Calculated properties

Calculations on zinc-blende ZnS (space group F-43m) with r²SCAN+rVV10 yield a phononic thermal conductivity κph parallel to the crystallographic a axis at room temperature from the BTE at the r2SCAN level of 38.61 W/mK, a lattice thermal cond. κ_latt ∥ b (T = 300 K, r2SCAN, Boltzmann eq.) of 38.61 W/mK, a c-axis lattice thermal conductivity at room temperature from the Boltzmann transport equation with r2SCAN of 38.61 W/mK, a phonon mean free path at 50% cumulative lattice thermal conductivity at room temperature (BTE, r2SCAN) of 308.2 nm, an isotopically pure average lattice thermal conductivity at room temperature (r2SCAN, BTE) of 44.44 W/mK and a four-phonon contribution to the total scattering rate of heat-carrying phonons at room temperature (BTE, r2SCAN) of 20.6 %. In experiments on it, the thermal conductivity is 0.27 W/(cm K) (cubic, 300 K) and the thermal conductivity is 27 W/(m K) (m-ZnS grade).
With r²SCAN+rVV10, we obtain for Te2 Tl1 Y1 (space group R-3m) a phononic thermal conductivity κph parallel to the crystallographic a axis at room temperature from the BTE at the r2SCAN level of 1.42 W/mK, a lattice thermal cond. κ_latt ∥ b (T = 300 K, r2SCAN, Boltzmann eq.) of 1.42 W/mK, a c-axis lattice thermal conductivity at room temperature from the Boltzmann transport equation with r2SCAN of 1.26 W/mK, a phonon mean free path at 50% cumulative lattice thermal conductivity at room temperature (BTE, r2SCAN) of 15.2 nm, an isotopically pure average lattice thermal conductivity at room temperature (r2SCAN, BTE) of 1.37 W/mK and a four-phonon contribution to the total scattering rate of heat-carrying phonons at room temperature (BTE, r2SCAN) of 16.9 %.
Calculations on half-Heusler NbRuSb (space group F-43m) with r²SCAN+rVV10 yield a phononic thermal conductivity κph parallel to the crystallographic a axis at room temperature from the BTE at the r2SCAN level of 24.44 W/mK, a lattice thermal cond. κ_latt ∥ b (T = 300 K, r2SCAN, Boltzmann eq.) of 24.44 W/mK, a c-axis lattice thermal conductivity at room temperature from the Boltzmann transport equation with r2SCAN of 24.44 W/mK, a phonon mean free path at 50% cumulative lattice thermal conductivity at room temperature (BTE, r2SCAN) of 71.0 nm, an isotopically pure average lattice thermal conductivity at room temperature (r2SCAN, BTE) of 25.30 W/mK and a four-phonon contribution to the total scattering rate of heat-carrying phonons at room temperature (BTE, r2SCAN) of 3.0 %.
Calculations on langasite-type BNGS with r²SCAN yield a phononic thermal conductivity κph parallel to the crystallographic a axis at room temperature from the BTE at the r2SCAN level of 2.34 W/mK, a lattice thermal cond. κ_latt ∥ b (T = 300 K, r2SCAN, Boltzmann eq.) of 2.34 W/mK, a c-axis lattice thermal conductivity at room temperature from the Boltzmann transport equation with r2SCAN of 3.54 W/mK, a phonon mean free path at 50% cumulative lattice thermal conductivity at room temperature (BTE, r2SCAN) of 36.4 nm, an isotopically pure average lattice thermal conductivity at room temperature (r2SCAN, BTE) of 2.76 W/mK and a four-phonon contribution to the total scattering rate of heat-carrying phonons at room temperature (BTE, r2SCAN) of 9.3 %.
Calculations on Ca4 N4 Ti1 (space group P-1) with r²SCAN yield a phononic thermal conductivity κph parallel to the crystallographic a axis at room temperature from the BTE at the r2SCAN level of 4.95 W/mK, a lattice thermal cond. κ_latt ∥ b (T = 300 K, r2SCAN, Boltzmann eq.) of 4.53 W/mK, a c-axis lattice thermal conductivity at room temperature from the Boltzmann transport equation with r2SCAN of 4.43 W/mK, a phonon mean free path at 50% cumulative lattice thermal conductivity at room temperature (BTE, r2SCAN) of 27.3 nm, an isotopically pure average lattice thermal conductivity at room temperature (r2SCAN, BTE) of 4.77 W/mK and a four-phonon contribution to the total scattering rate of heat-carrying phonons at room temperature (BTE, r2SCAN) of 6.7 %.
Calculations on Ra2Si (space group Pnma) with r²SCAN yield a phononic thermal conductivity κph parallel to the crystallographic a axis at room temperature from the BTE at the r2SCAN level of 0.81 W/mK, a lattice thermal cond. κ_latt ∥ b (T = 300 K, r2SCAN, Boltzmann eq.) of 0.85 W/mK, a c-axis lattice thermal conductivity at room temperature from the Boltzmann transport equation with r2SCAN of 0.76 W/mK, a phonon mean free path at 50% cumulative lattice thermal conductivity at room temperature (BTE, r2SCAN) of 12.2 nm, an isotopically pure average lattice thermal conductivity at room temperature (r2SCAN, BTE) of 0.81 W/mK and a four-phonon contribution to the total scattering rate of heat-carrying phonons at room temperature (BTE, r2SCAN) of 9.7 %.
With r²SCAN, we obtain for orthorhombic inverse perovskite Sr₃SiO a phononic thermal conductivity κph parallel to the crystallographic a axis at room temperature from the BTE at the r2SCAN level of 2.59 W/mK, a lattice thermal cond. κ_latt ∥ b (T = 300 K, r2SCAN, Boltzmann eq.) of 2.72 W/mK, a c-axis lattice thermal conductivity at room temperature from the Boltzmann transport equation with r2SCAN of 2.74 W/mK, a phonon mean free path at 50% cumulative lattice thermal conductivity at room temperature (BTE, r2SCAN) of 7.9 nm, an isotopically pure average lattice thermal conductivity at room temperature (r2SCAN, BTE) of 2.70 W/mK and a four-phonon contribution to the total scattering rate of heat-carrying phonons at room temperature (BTE, r2SCAN) of 12.5 %.
Calculations on lead hexaselenohypodiphosphate (Pb₂P₂Se₆) (space group P2₁/c) with r²SCAN+rVV10 yield a phononic thermal conductivity κph parallel to the crystallographic a axis at room temperature from the BTE at the r2SCAN level of 0.38 W/mK, a lattice thermal cond. κ_latt ∥ b (T = 300 K, r2SCAN, Boltzmann eq.) of 0.35 W/mK, a c-axis lattice thermal conductivity at room temperature from the Boltzmann transport equation with r2SCAN of 0.41 W/mK, a phonon mean free path at 50% cumulative lattice thermal conductivity at room temperature (BTE, r2SCAN) of 13.6 nm, an isotopically pure average lattice thermal conductivity at room temperature (r2SCAN, BTE) of 0.37 W/mK and a four-phonon contribution to the total scattering rate of heat-carrying phonons at room temperature (BTE, r2SCAN) of 28.5 %.
Calculations on Ag1 Ga1 S1 Se1 (space group Cc) with r²SCAN yield a phononic thermal conductivity κph parallel to the crystallographic a axis at room temperature from the BTE at the r2SCAN level of 0.77 W/mK, a lattice thermal cond. κ_latt ∥ b (T = 300 K, r2SCAN, Boltzmann eq.) of 0.69 W/mK, a c-axis lattice thermal conductivity at room temperature from the Boltzmann transport equation with r2SCAN of 0.80 W/mK, a phonon mean free path at 50% cumulative lattice thermal conductivity at room temperature (BTE, r2SCAN) of 6.2 nm, an isotopically pure average lattice thermal conductivity at room temperature (r2SCAN, BTE) of 0.74 W/mK and a four-phonon contribution to the total scattering rate of heat-carrying phonons at room temperature (BTE, r2SCAN) of 27.9 %.
With r²SCAN, we obtain for MnH₆C₂P₂O₆ (space group P-1) (remark: without scattering by spins) a phononic thermal conductivity κph parallel to the crystallographic a axis at room temperature from the BTE at the r2SCAN level of 2.02 W/mK, a lattice thermal cond. κ_latt ∥ b (T = 300 K, r2SCAN, Boltzmann eq.) of 2.28 W/mK, a c-axis lattice thermal conductivity at room temperature from the Boltzmann transport equation with r2SCAN of 1.67 W/mK, an isotopically pure average lattice thermal conductivity at room temperature (r2SCAN, BTE) of 2.06 W/mK and a highest principal lattice thermal conductivity (LTC) at room temperature from an r2SCAN phonon BTE calculation of 2.65 W/mK.
Calculations on beta-sodium aluminate with r²SCAN yield a phononic thermal conductivity κph parallel to the crystallographic a axis at room temperature from the BTE at the r2SCAN level of 7.53 W/mK, a lattice thermal cond. κ_latt ∥ b (T = 300 K, r2SCAN, Boltzmann eq.) of 10.72 W/mK, a c-axis lattice thermal conductivity at room temperature from the Boltzmann transport equation with r2SCAN of 8.70 W/mK, a phonon mean free path at 50% cumulative lattice thermal conductivity at room temperature (BTE, r2SCAN) of 57.0 nm, an isotopically pure average lattice thermal conductivity at room temperature (r2SCAN, BTE) of 9.00 W/mK and a four-phonon contribution to the total scattering rate of heat-carrying phonons at room temperature (BTE, r2SCAN) of 7.2 %.
With r²SCAN+rVV10, we obtain for hafnium tungstate (HfW₂O₈) (space group C2/c) a phononic thermal conductivity κph parallel to the crystallographic a axis at room temperature from the BTE at the r2SCAN level of 3.01 W/mK, a lattice thermal cond. κ_latt ∥ b (T = 300 K, r2SCAN, Boltzmann eq.) of 2.56 W/mK, a c-axis lattice thermal conductivity at room temperature from the Boltzmann transport equation with r2SCAN of 3.31 W/mK, a phonon mean free path at 50% cumulative lattice thermal conductivity at room temperature (BTE, r2SCAN) of 10.2 nm, an isotopically pure average lattice thermal conductivity at room temperature (r2SCAN, BTE) of 2.97 W/mK and a four-phonon contribution to the total scattering rate of heat-carrying phonons at room temperature (BTE, r2SCAN) of 9.3 %.
With r²SCAN, we obtain for AgAlO2 (space group P63/mmc) a phononic thermal conductivity κph parallel to the crystallographic a axis at room temperature from the BTE at the r2SCAN level of 44.73 W/mK, a lattice thermal cond. κ_latt ∥ b (T = 300 K, r2SCAN, Boltzmann eq.) of 44.73 W/mK, a c-axis lattice thermal conductivity at room temperature from the Boltzmann transport equation with r2SCAN of 39.30 W/mK, a phonon mean free path at 50% cumulative lattice thermal conductivity at room temperature (BTE, r2SCAN) of 44.6 nm, an isotopically pure average lattice thermal conductivity at room temperature (r2SCAN, BTE) of 43.55 W/mK and a four-phonon contribution to the total scattering rate of heat-carrying phonons at room temperature (BTE, r2SCAN) of 11.8 %.
Calculations on AgZn2GaSe4 (space group I-42m) with r²SCAN yield a phononic thermal conductivity κph parallel to the crystallographic a axis at room temperature from the BTE at the r2SCAN level of 3.14 W/mK, a lattice thermal cond. κ_latt ∥ b (T = 300 K, r2SCAN, Boltzmann eq.) of 3.14 W/mK, a c-axis lattice thermal conductivity at room temperature from the Boltzmann transport equation with r2SCAN of 3.05 W/mK, a phonon mean free path at 50% cumulative lattice thermal conductivity at room temperature (BTE, r2SCAN) of 71.0 nm, an isotopically pure average lattice thermal conductivity at room temperature (r2SCAN, BTE) of 3.15 W/mK and a four-phonon contribution to the total scattering rate of heat-carrying phonons at room temperature (BTE, r2SCAN) of 21.0 %.
Calculations on β-sodium gallate with r²SCAN yield a phononic thermal conductivity κph parallel to the crystallographic a axis at room temperature from the BTE at the r2SCAN level of 7.99 W/mK, a lattice thermal cond. κ_latt ∥ b (T = 300 K, r2SCAN, Boltzmann eq.) of 10.55 W/mK, a c-axis lattice thermal conductivity at room temperature from the Boltzmann transport equation with r2SCAN of 9.77 W/mK, a phonon mean free path at 50% cumulative lattice thermal conductivity at room temperature (BTE, r2SCAN) of 53.5 nm, an isotopically pure average lattice thermal conductivity at room temperature (r2SCAN, BTE) of 9.50 W/mK and a four-phonon contribution to the total scattering rate of heat-carrying phonons at room temperature (BTE, r2SCAN) of 7.4 %.
With r²SCAN, we obtain for Cu6 S8 Se4 Sn3 Zn3 (space group Cm) a phononic thermal conductivity κph parallel to the crystallographic a axis at room temperature from the BTE at the r2SCAN level of 7.68 W/mK, a lattice thermal cond. κ_latt ∥ b (T = 300 K, r2SCAN, Boltzmann eq.) of 6.74 W/mK, a c-axis lattice thermal conductivity at room temperature from the Boltzmann transport equation with r2SCAN of 6.04 W/mK, a phonon mean free path at 50% cumulative lattice thermal conductivity at room temperature (BTE, r2SCAN) of 232.8 nm, an isotopically pure average lattice thermal conductivity at room temperature (r2SCAN, BTE) of 6.86 W/mK and a four-phonon contribution to the total scattering rate of heat-carrying phonons at room temperature (BTE, r2SCAN) of 16.6 %.
With r²SCAN, we obtain for zinc silicate-III (space group Pnma) a phononic thermal conductivity κph parallel to the crystallographic a axis at room temperature from the BTE at the r2SCAN level of 8.97 W/mK, a lattice thermal cond. κ_latt ∥ b (T = 300 K, r2SCAN, Boltzmann eq.) of 12.72 W/mK, a c-axis lattice thermal conductivity at room temperature from the Boltzmann transport equation with r2SCAN of 12.72 W/mK, a phonon mean free path at 50% cumulative lattice thermal conductivity at room temperature (BTE, r2SCAN) of 119.8 nm, an isotopically pure average lattice thermal conductivity at room temperature (r2SCAN, BTE) of 11.79 W/mK and a four-phonon contribution to the total scattering rate of heat-carrying phonons at room temperature (BTE, r2SCAN) of 8.4 %.
Calculations on calcium metagermanate (CaGeO₃) (space group C2/c) with r²SCAN yield a phononic thermal conductivity κph parallel to the crystallographic a axis at room temperature from the BTE at the r2SCAN level of 4.64 W/mK, a lattice thermal cond. κ_latt ∥ b (T = 300 K, r2SCAN, Boltzmann eq.) of 3.74 W/mK, a c-axis lattice thermal conductivity at room temperature from the Boltzmann transport equation with r2SCAN of 6.18 W/mK, a phonon mean free path at 50% cumulative lattice thermal conductivity at room temperature (BTE, r2SCAN) of 18.5 nm, an isotopically pure average lattice thermal conductivity at room temperature (r2SCAN, BTE) of 4.96 W/mK and a four-phonon contribution to the total scattering rate of heat-carrying phonons at room temperature (BTE, r2SCAN) of 8.4 %.
With r²SCAN, we obtain for θ-alumina a phononic thermal conductivity κph parallel to the crystallographic a axis at room temperature from the BTE at the r2SCAN level of 28.56 W/mK, a lattice thermal cond. κ_latt ∥ b (T = 300 K, r2SCAN, Boltzmann eq.) of 50.67 W/mK, a c-axis lattice thermal conductivity at room temperature from the Boltzmann transport equation with r2SCAN of 34.52 W/mK, a phonon mean free path at 50% cumulative lattice thermal conductivity at room temperature (BTE, r2SCAN) of 52.4 nm, an isotopically pure average lattice thermal conductivity at room temperature (r2SCAN, BTE) of 38.24 W/mK and a four-phonon contribution to the total scattering rate of heat-carrying phonons at room temperature (BTE, r2SCAN) of 3.4 %. As measured, Al2O3 (corundum, R-3c) has a thermal conductivity of 31.2 W/(m K) (in the basal plane, 298 K). As measured, Al2O3 (sapphire, R-3c) has a thermal conductivity of 35.1 W/(m K) (single crystal, along c, 300 K).
With r²SCAN+rVV10, we obtain for CdInPS (space group R3m) a phononic thermal conductivity κph parallel to the crystallographic a axis at room temperature from the BTE at the r2SCAN level of 18.17 W/mK, a lattice thermal cond. κ_latt ∥ b (T = 300 K, r2SCAN, Boltzmann eq.) of 18.17 W/mK, a c-axis lattice thermal conductivity at room temperature from the Boltzmann transport equation with r2SCAN of 16.51 W/mK, a phonon mean free path at 50% cumulative lattice thermal conductivity at room temperature (BTE, r2SCAN) of 186.7 nm, an isotopically pure average lattice thermal conductivity at room temperature (r2SCAN, BTE) of 18.20 W/mK and a four-phonon contribution to the total scattering rate of heat-carrying phonons at room temperature (BTE, r2SCAN) of 25.2 %.
With r²SCAN, we obtain for Lu2 Se4 Zn1 (space group Fd-3m) a phononic thermal conductivity κph parallel to the crystallographic a axis at room temperature from the BTE at the r2SCAN level of 4.19 W/mK, a lattice thermal cond. κ_latt ∥ b (T = 300 K, r2SCAN, Boltzmann eq.) of 4.19 W/mK, a c-axis lattice thermal conductivity at room temperature from the Boltzmann transport equation with r2SCAN of 4.19 W/mK, a phonon mean free path at 50% cumulative lattice thermal conductivity at room temperature (BTE, r2SCAN) of 114.4 nm, an isotopically pure average lattice thermal conductivity at room temperature (r2SCAN, BTE) of 4.23 W/mK and a four-phonon contribution to the total scattering rate of heat-carrying phonons at room temperature (BTE, r2SCAN) of 7.7 %.
Calculations on beryllium carbide (Be₂C) (space group Fm-3m) with r²SCAN+rVV10 yield a phononic thermal conductivity κph parallel to the crystallographic a axis at room temperature from the BTE at the r2SCAN level of 110.95 W/mK, a lattice thermal cond. κ_latt ∥ b (T = 300 K, r2SCAN, Boltzmann eq.) of 110.95 W/mK, a c-axis lattice thermal conductivity at room temperature from the Boltzmann transport equation with r2SCAN of 110.95 W/mK, a phonon mean free path at 50% cumulative lattice thermal conductivity at room temperature (BTE, r2SCAN) of 64.0 nm, an isotopically pure average lattice thermal conductivity at room temperature (r2SCAN, BTE) of 112.15 W/mK and a four-phonon contribution to the total scattering rate of heat-carrying phonons at room temperature (BTE, r2SCAN) of 7.8 %. In the lab, it shows a thermal conductivity of 20.9 W/(m K) (cubic) and a thermal conductivity of 21 W/(m K) (cubic, 293 K).
With r²SCAN, we obtain for Zn3TeS2 (space group Cc) a phononic thermal conductivity κph parallel to the crystallographic a axis at room temperature from the BTE at the r2SCAN level of 14.98 W/mK, a lattice thermal cond. κ_latt ∥ b (T = 300 K, r2SCAN, Boltzmann eq.) of 12.53 W/mK, a c-axis lattice thermal conductivity at room temperature from the Boltzmann transport equation with r2SCAN of 13.79 W/mK, a phonon mean free path at 50% cumulative lattice thermal conductivity at room temperature (BTE, r2SCAN) of 218.2 nm, an isotopically pure average lattice thermal conductivity at room temperature (r2SCAN, BTE) of 14.48 W/mK and a four-phonon contribution to the total scattering rate of heat-carrying phonons at room temperature (BTE, r2SCAN) of 17.0 %.
Calculations on Cu1 O8 Rh1 S2 (space group C2/m) with r²SCAN yield a phononic thermal conductivity κph parallel to the crystallographic a axis at room temperature from the BTE at the r2SCAN level of 2.12 W/mK, a lattice thermal cond. κ_latt ∥ b (T = 300 K, r2SCAN, Boltzmann eq.) of 2.59 W/mK, a c-axis lattice thermal conductivity at room temperature from the Boltzmann transport equation with r2SCAN of 1.06 W/mK, a phonon mean free path at 50% cumulative lattice thermal conductivity at room temperature (BTE, r2SCAN) of 3.0 nm, an isotopically pure average lattice thermal conductivity at room temperature (r2SCAN, BTE) of 1.95 W/mK and a four-phonon contribution to the total scattering rate of heat-carrying phonons at room temperature (BTE, r2SCAN) of 30.3 %.
With r²SCAN, we obtain for Al2 Ca1 P2 (space group P6₃/mmc) a phononic thermal conductivity κph parallel to the crystallographic a axis at room temperature from the BTE at the r2SCAN level of 18.48 W/mK, a lattice thermal cond. κ_latt ∥ b (T = 300 K, r2SCAN, Boltzmann eq.) of 18.48 W/mK, a c-axis lattice thermal conductivity at room temperature from the Boltzmann transport equation with r2SCAN of 11.94 W/mK, a phonon mean free path at 50% cumulative lattice thermal conductivity at room temperature (BTE, r2SCAN) of 38.4 nm, an isotopically pure average lattice thermal conductivity at room temperature (r2SCAN, BTE) of 16.59 W/mK and a four-phonon contribution to the total scattering rate of heat-carrying phonons at room temperature (BTE, r2SCAN) of 6.7 %.
With r²SCAN, we obtain for Pd3 Se8 Ta2 (space group Pbam) a phononic thermal conductivity κph parallel to the crystallographic a axis at room temperature from the BTE at the r2SCAN level of 2.71 W/mK, a lattice thermal cond. κ_latt ∥ b (T = 300 K, r2SCAN, Boltzmann eq.) of 1.73 W/mK, a c-axis lattice thermal conductivity at room temperature from the Boltzmann transport equation with r2SCAN of 20.13 W/mK, a phonon mean free path at 50% cumulative lattice thermal conductivity at room temperature (BTE, r2SCAN) of 85.9 nm, an isotopically pure average lattice thermal conductivity at room temperature (r2SCAN, BTE) of 8.47 W/mK and a four-phonon contribution to the total scattering rate of heat-carrying phonons at room temperature (BTE, r2SCAN) of 7.0 %.
With r²SCAN, we obtain for KSbB2O6 (space group Cc) a phononic thermal conductivity κph parallel to the crystallographic a axis at room temperature from the BTE at the r2SCAN level of 1.52 W/mK, a lattice thermal cond. κ_latt ∥ b (T = 300 K, r2SCAN, Boltzmann eq.) of 1.68 W/mK, a c-axis lattice thermal conductivity at room temperature from the Boltzmann transport equation with r2SCAN of 2.36 W/mK, a phonon mean free path at 50% cumulative lattice thermal conductivity at room temperature (BTE, r2SCAN) of 12.6 nm, an isotopically pure average lattice thermal conductivity at room temperature (r2SCAN, BTE) of 1.94 W/mK and a four-phonon contribution to the total scattering rate of heat-carrying phonons at room temperature (BTE, r2SCAN) of 35.8 %.
With r²SCAN, we obtain for Ba1 Na1 P1 (space group P-62m) a phononic thermal conductivity κph parallel to the crystallographic a axis at room temperature from the BTE at the r2SCAN level of 1.81 W/mK, a lattice thermal cond. κ_latt ∥ b (T = 300 K, r2SCAN, Boltzmann eq.) of 1.81 W/mK, a c-axis lattice thermal conductivity at room temperature from the Boltzmann transport equation with r2SCAN of 2.50 W/mK, a phonon mean free path at 50% cumulative lattice thermal conductivity at room temperature (BTE, r2SCAN) of 28.1 nm, an isotopically pure average lattice thermal conductivity at room temperature (r2SCAN, BTE) of 2.04 W/mK and a four-phonon contribution to the total scattering rate of heat-carrying phonons at room temperature (BTE, r2SCAN) of 6.9 %.
With r²SCAN+rVV10, we obtain for CuInSiTe4 (space group I-4) a phononic thermal conductivity κph parallel to the crystallographic a axis at room temperature from the BTE at the r2SCAN level of 3.73 W/mK, a lattice thermal cond. κ_latt ∥ b (T = 300 K, r2SCAN, Boltzmann eq.) of 3.73 W/mK, a c-axis lattice thermal conductivity at room temperature from the Boltzmann transport equation with r2SCAN of 5.26 W/mK, a phonon mean free path at 50% cumulative lattice thermal conductivity at room temperature (BTE, r2SCAN) of 88.7 nm, an isotopically pure average lattice thermal conductivity at room temperature (r2SCAN, BTE) of 4.30 W/mK and a four-phonon contribution to the total scattering rate of heat-carrying phonons at room temperature (BTE, r2SCAN) of 11.5 %.
With r²SCAN+rVV10, we obtain for ordered ZnSe₀.₅S₀.₅ (space group P3m1) a phononic thermal conductivity κph parallel to the crystallographic a axis at room temperature from the BTE at the r2SCAN level of 18.40 W/mK, a lattice thermal cond. κ_latt ∥ b (T = 300 K, r2SCAN, Boltzmann eq.) of 18.40 W/mK, a c-axis lattice thermal conductivity at room temperature from the Boltzmann transport equation with r2SCAN of 18.64 W/mK, a phonon mean free path at 50% cumulative lattice thermal conductivity at room temperature (BTE, r2SCAN) of 298.9 nm, an isotopically pure average lattice thermal conductivity at room temperature (r2SCAN, BTE) of 19.42 W/mK and a four-phonon contribution to the total scattering rate of heat-carrying phonons at room temperature (BTE, r2SCAN) of 15.5 %.
With r²SCAN, we obtain for CuGa3P2Se2 (space group P-4m2) a phononic thermal conductivity κph parallel to the crystallographic a axis at room temperature from the BTE at the r2SCAN level of 12.51 W/mK, a lattice thermal cond. κ_latt ∥ b (T = 300 K, r2SCAN, Boltzmann eq.) of 12.51 W/mK, a c-axis lattice thermal conductivity at room temperature from the Boltzmann transport equation with r2SCAN of 6.89 W/mK, a phonon mean free path at 50% cumulative lattice thermal conductivity at room temperature (BTE, r2SCAN) of 168.0 nm, an isotopically pure average lattice thermal conductivity at room temperature (r2SCAN, BTE) of 10.85 W/mK and a four-phonon contribution to the total scattering rate of heat-carrying phonons at room temperature (BTE, r2SCAN) of 12.4 %.
With r²SCAN, we obtain for olivine-type Mg2SiS4 (space group Pnma) a phononic thermal conductivity κph parallel to the crystallographic a axis at room temperature from the BTE at the r2SCAN level of 3.21 W/mK, a lattice thermal cond. κ_latt ∥ b (T = 300 K, r2SCAN, Boltzmann eq.) of 4.30 W/mK, a c-axis lattice thermal conductivity at room temperature from the Boltzmann transport equation with r2SCAN of 6.55 W/mK, a phonon mean free path at 50% cumulative lattice thermal conductivity at room temperature (BTE, r2SCAN) of 29.3 nm, an isotopically pure average lattice thermal conductivity at room temperature (r2SCAN, BTE) of 4.77 W/mK and a four-phonon contribution to the total scattering rate of heat-carrying phonons at room temperature (BTE, r2SCAN) of 5.6 %.